Computed values

The etch step (*O)SiF3 + SF4(g) → *OSF3 + SiF4(g) (SF4 breaking the last Si-O back bond; once the site has reacted with 1 HF) on (0001) face of alpha-quartz SiO2 bearing 9.7 geminal silanols per square nanometer (simulation box with 1.44 nm² in-plane area) was studied in HSE06-D3(BJ)//r2SCAN+rVV10 (remark: not checked against measurements; a better way to the gas may need less), where its desorption energy of the gas-phase product equals -0.01 eV.